Simulation summary

PBE run on Mn2AuPd (Pmmm) finished: net spin moment = 0.00 μB/atom
PBEsol run on NaCrWS4 (P2/m) finished: net spin moment = 0.24 μB/atom
PET-OMat-S (machine-learned potential) run on Ge2SSe, sheet finished: lowest zone-center optical phonon frequency (negative if imaginary) = 74.67 1/cm
PBE run on TiVO4 (Cm), under biaxial strain of -1.2% in the (010) plane finished: maximum spin magnetic moment on a single atom = 0.717 Bohr magnetons, energy relative to the unstrained structure = 3.528 meV atom⁻¹, half-trace of the in-plane stress tensor (compression negative) = -3.928 GPa
PET-OMAD-S (machine-learned potential) run on AgAlB4C4 (P2/m), +0.5% [001] uniaxial strain finished: volume per atom = 9.5 Å³/atom
r2SCAN run on stannite-type copper cadmium tin sulphide, under biaxial strain of -2.4% in the (001) plane finished: calculated minimum direct band gap = 0.337 eV; vs measured: unstrained Cu2CdSnS4 (tetragonal, I-42m): band gap = 1.4 eV
r2SCAN+D3(BJ) run on ordered GaSe0.75S0.25 (P3m1), +3.6% shear, axes [11-20] and [0001] (remark: doubtful) finished: average electron effective mass = 0.20 mₑ
revPBE run on Fe3ZnN (Pm-3m) finished: density of states N(E) averaged over approximately E_F ± 0.2 eV = 0.904 states/eV per atom, DOS spin polarization near E_F = -44.09 %, maximum spin magnetic moment on a single atom = 2.051 Bohr magnetons
r2SCAN run on fcc elemental lead finished: calculated band gap E_g = 0.00 eV; vs measured: band gap = 0 eV (a metal, no gap)
PBEsol run on ReAg (Cmmm) finished: density of states N(E) averaged over approximately E_F ± 0.2 eV = 0.793 states/eV per atom, mean Fermi velocity ⟨v_F⟩ = 5.322 10⁵ m/s
MACE-MPA-0 (machine-learned potential) run on ordered Sn0.25Si0.25Ge0.5 (R3m), (0001)-plane biaxial strain: +2.4%, cell clamped out of plane finished: energy relative to the unstrained structure = 11.41 meV atom⁻¹, half-trace of the in-plane stress tensor (compression negative) = 2.802 GPa
TPSS run on CoIrCl6, free-standing 2D crystal, +0.75% in-plane biaxial strain finished: IP = 6.47 eV
GFN1-xTB (tight binding) run on ordered ZrS1.25Se0.75 (Pm) (remark: doubtful: it relaxed to a cell whose proportions differ from the given one's by over 8%) finished: calculated band gap E_g = 0.20 eV
PBE run on ordered Ta0.5Nb0.5N (Pmm2), under biaxial strain of +2% in the (010) plane finished: energy relative to the unstrained structure = 18.91 meV atom⁻¹, half-trace of the in-plane stress tensor (compression negative) = 13.80 GPa
LAK run on TiCo2Ni (P4/mmm), in the unit cell of FeCo2Ni (remark: doubtful) finished: density of states N(E) averaged over approximately E_F ± 0.2 eV = 0.474 states/eV per atom, mean Fermi velocity ⟨v_F⟩ = 3.405 10⁵ m/s, DOS spin polarization near E_F = -84.53 %, maximum spin magnetic moment on a single atom = 1.291 Bohr magnetons
PBEsol run on Al3S4 (Fd-3m), +3.38% shear strain between [001] and [110] finished: density of states N(E) averaged over approximately E_F ± 0.4 eV = 0.230 states/eV per atom, energy relative to the unstrained structure = 1.923 meV atom⁻¹, shear stress σ_s = 0.999 GPa
PET-OMat-S (machine-learned potential) run on PdNiGe (P63/mmc) (remark: without LO-TO splitting) finished: ω_max(Γ) = 241 1/cm
PBE+D3(BJ) run on ReSTe (P-6m2) finished: ΔE_f = -0.06 eV/atom
PBEsol run on ordered Mg0.25Zn0.75O (Amm2), -3.6% [010] uniaxial strain (remark: without LO-TO splitting) finished: ω_max(Γ) = 553 1/cm
PBEsol run on Mo3Re7 (P3m1), at 7.5 GPa finished: unit-cell parameter a = 2.734 Å, c-axis length = 22.49 Å, ρ_calc = 18.15 g/cm3, average nearest-neighbor distance ⟨d_NN⟩ = 2.703 Å, distance from molybdenum to the closest atom in its first coordination shell = 2.734 Å, largest Mo–ligand distance in the first coordination shell = 2.862 Å
PBE run on ordered GaP0.75As0.25 (Cm) finished: unit-cell parameter a = 14.61 Å, unit-cell edge length b = 3.923 Å, c-axis length = 6.796 Å, ρ_calc = 4.303 g/cm3, average nearest-neighbor distance ⟨d_NN⟩ = 2.395 Å, conventional unit cell angle β = 117.7 deg
r2SCAN run on ordered Ga1.5Al1.5N2As (Pmm2), +2% [010] uniaxial strain finished: largest As–ligand distance in the first coordination shell = 2.366 Å, strain averaged over the two transverse directions = -0.591 %
PBE run on Au2SnSe3 (Imm2) (remark: doubtful: it includes the strain energy of another functional's geometry) finished: ΔE_f = -0.10 eV/atom
r2SCAN run on ordered PtGe0.5Si0.5 (Pmc21) finished: volume per atom = 15.8 Å³/atom